When the reaction TaH3(NH3)Cp2* → TaH2(NH3)Cp2* + H* on N-terminated ε-TaN(10-11) is calculated with rev-vdW-DF2 (remark: a lower path, on which other bonds change too, may exist), the stretched Ta-H bond length in the TS geometry (bond breaking) is 2.77 Å, the rigid-slab imaginary frequency at the first-order saddle point, given as a positive number is 687 cm^-1, the q_ads(TS), net Bader charge is -0.78 e and the zero-point vibrational energy correction to the forward reaction barrier is -0.06 eV.